Calculated properties

Compound, System, Functional, Remark, Q_Bader of Cu (ground state) [e], "Bader charge on core-ionised Cu, counting the hole's positive charge [e]"
adsorbate-free Cu (100) facet, "surface Cu atom (bonded to 8 Cu, and to Cl and Mo of the adsorbate; level with the adsorbate-free surface's top heavy atom) beside intact adsorbed MoO2Cl2, surface coverage 0.99 nm⁻²", r2SCAN on r2SCAN+rVV10 geometries, "at best metastable, as a reacted form is lower", 0.01, 0.51